At the r²SCAN+rVV10 level, a •N=Si2 center near the Si3N4 interface with polar Al0.25Ga0.75N surfaces (1.8 Å into the amorphous Si3N4 from interface 2, the N face, (000-1), of Al0.25Ga0.75N against Si3N4, total charge 0, reaction: among the atoms of N• + H2, a step that breaks N-H and N-H and forms N-Si, N-H and Si-H) (remark: one path at one site in one model; not checked against measurements) shows a formation energy of the initial state from the neutral dangling bond and gas-phase H2 of -2.12 eV and a reaction energy for infinitely separated reactants and products of -0.04 eV.